First-principles data

[PBEsol+DMFT] PtNiSb4 (P2/m): largest screened d-shell local moment in the paramagnetic phase = 0.052 Bohr magnetons, maximum instantaneous local moment of a d shell = 0.987 Bohr magnetons
[PBEsol+DMFT] Pt4Ni3Ga (C2/m), neutral gallium vacancy, supercell of 32 atoms: largest screened d-shell local moment in the paramagnetic phase = 0.388 Bohr magnetons, maximum instantaneous local moment of a d shell = 1.067 Bohr magnetons